Calculated properties

According to PBEsol, ordered Hg0.5Zn0.5SnSe2 (C2/m) has a mean bond length between the Se site and its 6 nearest neighbours of 2.861 Å.